First-principles data

At the r2SCAN+rVV10 level, the reaction C2H5O* + H2O → EtOH + OH* at a full inhibitor layer of ethanol (bound by EtOH + OH* → C2H5O* + H2O; 5.6 per nm²) on Cu$_{2}$O(100) with 5.6 bridging OH/nm² (model of native copper oxide) (in-plane cell area 1.43 nm²) (remark: this method missed its lab check on layers' densities and losses) shows an E$_{a}$ from the adsorbed state of 0.74 eV, an apparent barrier (transition state vs. separated reactants) of 0.54 eV and an overall energy change of reaction from isolated reactants to isolated products of 0.21 eV.
According to transition-state theory on HSE06-D3(BJ)//r2SCAN+rVV10, MoCl5 adsorbed on a full inhibitor layer of butanal (bound by butanal + H* → C4H9O*; 3.0 per nm²), less one molecule per cell, on hydroxylated monoclinic ZrO$_{2}$($\bar{1}$11) with 4.5 bridging OH nm⁻² (at a gas pressure of 10 Pa, in a 1.33 nm² simulation cell) (remark: not checked against measurements; with estimated vibrations) has a log₁₀ of the equilibrium fractional surface coverage of the undissociated molecule at 400 °C, reactions excluded of -0.8.
According to transition-state theory on HSE06-D3(BJ)//r2SCAN+rVV10, the reaction O-H* + Ru(EtCp)(NC4H4) → O-Ru(NC4H4)* + EtCpH (Ru(EtCp)(NC4H4) = (ethylcyclopentadienyl)(pyrrolyl)ruthenium) on amorphous Al2O3 with 7.2 OH per nm² (1.11 nm² cell, gas at 10 Pa) (remark: r2SCAN+rVV10 missed its lab check on sticking probabilities; a lower path may exist; one patch of a glass that a learned potential made; the slab has a lower form) has a log10 of the first-order rate constant for reaction of the adsorbed species, in s⁻¹, at 250 °C of -15.3.
According to transition-state theory on HSE06-D3(BJ)//r2SCAN+rVV10, H2 adsorbed on methylated amorphous SiO2 (a model of SiOCH), with 2.8 Si-CH3 and 1.4 OH per nm², carrying the product of O-H* + CoCp2 → O-Co(C5H5)* + CpH (at a gas pressure of 10 Pa, in a 1.45 nm² simulation cell) (remark: not checked against measurements; one patch of a glass that a learned potential made; the precursor's own reaction is doubtful; the slab may have a lower form) has a log₁₀ of the equilibrium fractional surface coverage of the undissociated molecule at 250 °C, reactions excluded of -13.4.
According to transition-state theory on rev-vdW-DF2//r2SCAN+rVV10, bis(cyclopentadienyl)cobalt adsorbed on disordered RuO2 layer on Ru(0001), with 3.8 OH per nm² (a model of ruthenium's native oxide) (1.57 nm² cell, gas at 10 Pa) (remark: not checked against measurements; crowded by its periodic images; its electronic state is in doubt; one patch of a glass that a learned potential made; the adsorbed molecule is an ion) has a log₁₀ of the equilibrium fractional surface coverage of the undissociated molecule at 250 °C, reactions excluded of 0.0.
At the transition-state theory on r2SCAN+rVV10 level, the reaction Ru(tmm)(CO)3 → Ru(tmm)(CO)2* + CO* (Ru(tmm)(CO)3 = tricarbonyl(trimethylenemethane)ruthenium) at a full inhibitor layer of hexanethiol (bound by HexSH → C6H13S* + ½ H2; 6.1 per nm²) on Cu(111) (clean surface) (at a gas pressure of 10 Pa, in a 1.48 nm² simulation cell) (remark: not checked against measurements; a surface atom is drawn up, over an unknown barrier; from a constrained structure, not a true saddle; with estimated vibrations) shows a log10 of the first-order pre-exponential factor for reaction of the adsorbed species in s⁻¹ at 250 °C of 12.6 and a log10 of the first-order rate constant for reaction of the adsorbed species, in s⁻¹, at 250 °C of -70.0.
At the rev-vdW-DF2//r2SCAN+rVV10 level, trichloro(cyclopentadienyl)hafnium adsorbed on a full inhibitor layer of aniline (bound by aniline + OH* → C6H6N* + H2O; 4.2 per nm²), less one molecule per cell, on OH-terminated amorphous HfO$_{2}$ (6.7 OH nm⁻²) (in-plane cell area 1.19 nm²) (remark: not checked against measurements; one patch of a glass that a learned potential made) shows an E$_{ads}$ of the molecule (negative = bound) of -0.64 eV.
According to transition-state theory on r2SCAN+rVV10, the reaction [C4H9S]* + MoCp2H2 → H* + [C4H9S]MoH(C5H5)2 (MoCp2H2 = bis(cyclopentadienyl)dihydridomolybdenum) at a full inhibitor layer of butanethiol (bound by BuSH → C4H9S* + ½ H2; 6.1 per nm²) on W(110) (clean surface) (at a gas pressure of 10 Pa, in a 1.48 nm² simulation cell) (remark: not checked against measurements; from a constrained structure, not a true saddle; the final products' energy is unknown; with estimated vibrations) has a log10 of the net turnover frequency in s⁻¹ at 150 °C, neglecting competing reactions of -71.4, a log10 of the net turnover frequency in s⁻¹ at 250 °C, neglecting competing reactions of -58.0 and a log10 of the net turnover frequency in s⁻¹ at 350 °C, neglecting competing reactions of -48.8.